DFT results

compound & case & functional & remark & result \\
\hline
clean rutile TiO$_2$(110) & surface Ti atom (bonded to 5 O, and to N of the adsorbate; 1.1 Å below the adsorbate-free surface's top heavy atom) beside the adsorbed product of the step Hf(NMe2)4 → Hf(NMe2)3* + NMe2*, surface coverage 0.87 nm⁻² & r2SCAN on r2SCAN+rVV10 geometries & the product may have lower forms & Bader charge of Ti (ground state) 2.30 e \\
bare C54-TiSi2(001) & surface Ti atom (bonded to H and 8 Si; level with the adsorbate-free surface's top heavy atom) beside reacted SiHMe3 (split into C3H9Si (on Si and Ti) and H (on Si and Ti)), coverage 0.64 per nm² & r2SCAN on r2SCAN+rVV10 geometries & the thin slab distorts; the surface is metastable, as it has a lower form; other products may be lower & Bader charge of Ti (ground state) 1.24 e; Bader charge of Ti (with the core hole, counting its charge) 0.84 e \\
TiN(111) slab capped by a complete O plane in place of the next N plane, with one O–H bond per three capping O atoms & surface Ti atom (bonded to 2 O and 3 N, and to O of the adsorbate; 1.1 Å below the adsorbate-free surface's top heavy atom; one of 3 alike) beside reacted OH (split into O (on Ti) and H2O (with OH from the slab, with no bond to the surface)), surface coverage 1.08 nm⁻² & r2SCAN on r2SCAN+rVV10 geometries & an idealized termination; other products may be lower & Bader charge of Ti (ground state) 2.04 e; Bader charge of Ti (with the core hole, counting its charge) 1.66 e \\
amorphous Al2O3 with 7.2 F per nm² & Ti atom (bonded to 4 Cl, and to O of the surface) of intact adsorbed TiCl4, coverage 0.90 per nm² & r2SCAN on r2SCAN+rVV10 geometries & one small patch, and a learned potential made the glass; the surface is metastable, as it has a lower form; partly dissociated, with a bond stretched by over 18%; a bond of the surface opens; less sure, as electrons probably drifted into a level that the hole pulls down & Bader charge of Ti (with the core hole, counting its charge) 1.84 e; adsorbate's gain of Bader electrons with the core hole (which overstates the charge transfer) 0.42 \\